With r2SCAN+rVV10 shifted to the HSE06 gap, we obtain for C18H12N2NiO4 [#12] a refractive index in the long-wavelength limit of 1.75, a high-frequency dielectric constant of 3.06, an index of refraction n for 589 nm light of 1.80, a long-wavelength refractive-index anisotropy of 0.267, a birefringence value (Δn) at λ = 589 nm of 0.308 and an Abbe value of 20. Calculations on CaZrTi2O7 [C2/c] with r2SCAN shifted to the HSE06 gap yield a refractive index in the long-wavelength limit of 2.16, a high-frequency dielectric constant of 4.65, an index of refraction n for 589 nm light of 2.22, a long-wavelength refractive-index anisotropy of 0.104, a birefringence value (Δn) at λ = 589 nm of 0.112 and an Abbe value of 27. Calculations on CuZn2GaTe4 [#121] with r2SCAN+rVV10 shifted to the HSE06 gap yield a refractive index in the long-wavelength limit of 2.93, a high-frequency dielectric constant of 8.58, an index of refraction n for 589 nm light of 3.43, a long-wavelength refractive-index anisotropy of 0.029, a birefringence value (Δn) at λ = 589 nm of 0.086 and a threshold energy for direct absorption of 1 per micrometer of 1.82 eV. With r2SCAN+rVV10 shifted to the HSE06 gap, we obtain for (NH4)2H2P2O6 [Pccn] a refractive index in the long-wavelength limit of 1.55, a high-frequency dielectric constant of 2.39, an index of refraction n for 589 nm light of 1.56, a long-wavelength refractive-index anisotropy of 0.013, a birefringence value (Δn) at λ = 589 nm of 0.011 and an Abbe value of 64. With r2SCAN+U+rVV10 shifted to the HSE06 gap, we obtain for CsMn2GeCl8 [#147] a refractive index in the long-wavelength limit of 1.95, a high-frequency dielectric constant of 3.80, an index of refraction n for 589 nm light of 2.28, a long-wavelength refractive-index anisotropy of 0.028, a birefringence value (Δn) at λ = 589 nm of 0.447 and a threshold energy for direct absorption of 1 per micrometer of 1.94 eV. Experimentally, PbI2 (P-3m1) has a refractive index of 2.7 and an electronic permittivity of 6.1 (in the basal plane, infrared reflectivity). Calculations on 2H-PbI2 [P-3m1] with r2SCAN shifted to the HSE06 gap+SOC yield a refractive index in the long-wavelength limit of 2.58, a high-frequency dielectric constant of 6.66, an index of refraction n for 589 nm light of 3.01, a long-wavelength refractive-index anisotropy of 0.091, a birefringence value (Δn) at λ = 589 nm of 0.275 and a threshold energy for direct absorption of 1 per micrometer of 2.11 eV. Calculations on KRhCdH6 [#149] with r2SCAN shifted to the HSE06 gap yield a refractive index in the long-wavelength limit of 1.91, a high-frequency dielectric constant of 3.66, an index of refraction n for 589 nm light of 1.97, a long-wavelength refractive-index anisotropy of 0.169, a birefringence value (Δn) at λ = 589 nm of 0.197 and an Abbe value of 24. Calculations on Ga2GeO4F2 [Pnma] with r2SCAN shifted to the HSE06 gap yield a refractive index in the long-wavelength limit of 1.71, a high-frequency dielectric constant of 2.93, an index of refraction n for 589 nm light of 1.73, a long-wavelength refractive-index anisotropy of 0.027, a birefringence value (Δn) at λ = 589 nm of 0.027 and an Abbe value of 58. Calculations on Ra2YbSbO6 [Fm-3m] with r2SCAN shifted to the HSE06 gap yield a refractive index in the long-wavelength limit of 1.85, a high-frequency dielectric constant of 3.44, an index of refraction n for 589 nm light of 1.87, an Abbe value of 64, a threshold energy for direct absorption of 1 per micrometer of 4.56 eV and a calculated blueshift of the absorption onset from the bandgap of 0.04 eV. With r2SCAN shifted to the HSE06 gap, we obtain for CuAs2O6 [#15] a refractive index in the long-wavelength limit of 1.78, a high-frequency dielectric constant of 3.17, an index of refraction n for 589 nm light of 1.81, a long-wavelength refractive-index anisotropy of 0.068, a birefringence value (Δn) at λ = 589 nm of 0.074 and an Abbe value of 34. Calculations on Na2Ag2NiCl6 [#12] with r2SCAN+U+rVV10 shifted to the HSE06 gap yield a refractive index in the long-wavelength limit of 1.85, a high-frequency dielectric constant of 3.41, an index of refraction n for 589 nm light of 1.89, a long-wavelength refractive-index anisotropy of 0.046, a birefringence value (Δn) at λ = 589 nm of 0.068 and an Abbe value of 24. With r2SCAN shifted to the HSE06 gap+SOC, we obtain for Cs2RbPb2Cl7 [#139] a refractive index in the long-wavelength limit of 1.87, a high-frequency dielectric constant of 3.51, an index of refraction n for 589 nm light of 2.08, a long-wavelength refractive-index anisotropy of 0.037, a birefringence value (Δn) at λ = 589 nm of 0.174 and a threshold energy for direct absorption of 1 per micrometer of 2.14 eV. Calculations on BiMgCoO5 [#14] with r2SCAN+U shifted to the HSE06 gap yield a refractive index in the long-wavelength limit of 2.16, a high-frequency dielectric constant of 4.65, an index of refraction n for 589 nm light of 2.33, a long-wavelength refractive-index anisotropy of 0.254, a birefringence value (Δn) at λ = 589 nm of 0.326 and a threshold energy for direct absorption of 1 per micrometer of 2.58 eV. Calculations on CaGaIO6 [P-31c] with r2SCAN shifted to the HSE06 gap yield a refractive index in the long-wavelength limit of 1.81, a high-frequency dielectric constant of 3.27, an index of refraction n for 589 nm light of 1.83, a long-wavelength refractive-index anisotropy of 0.046, a birefringence value (Δn) at λ = 589 nm of 0.049 and an Abbe value of 48. With r2SCAN+U shifted to the HSE06 gap, we obtain for Rb5LiNiSi2O8 [#15] a refractive index in the long-wavelength limit of 1.61, a high-frequency dielectric constant of 2.58, an index of refraction n for 589 nm light of 1.62, a long-wavelength refractive-index anisotropy of 0.052, a birefringence value (Δn) at λ = 589 nm of 0.060 and an Abbe value of 49. Experiment gives Ga2S3 (β, monoclinic, Cc) a size of the birefringence of 0.0239 (single crystal). Experiment gives Ga2S3 (γ, F-43m) an electronic permittivity of 5.8 (298 K, infrared reflectivity). With r2SCAN shifted to the HSE06 gap, we obtain for Ga2S3 [#14] a refractive index in the long-wavelength limit of 2.26, a high-frequency dielectric constant of 5.11, an index of refraction n for 589 nm light of 2.36, a long-wavelength refractive-index anisotropy of 0.107, a birefringence value (Δn) at λ = 589 nm of 0.123 and an Abbe value of 18.